Computed values

Compound  Space group  Theory  Worst-axis resistivity scaling figure of merit ρ0 × λ [×10⁻¹⁶ Ω m²]
Ru₄HfSc₃  No. 166  DFT (r2SCAN)  8.74
Sn₂Mg₆La  No. 123  DFT (r2SCAN)  23.1
CoTeSe  No. 156  r2SCAN+rVV10  28.8
zirconium diphosphide (ZrP₂)  No. 140  DFT (r2SCAN)  39.2
Mn₂LaSiC  No. 63  DFT (r2SCAN)  113
Rh₅B₄  No. 194  DFT (r2SCAN)  16.2
ZnPt₆Ca₂B  No. 166  DFT (r2SCAN)  24.8
Sn₇Ni₂Y₃  No. 65  DFT (r2SCAN)  40.2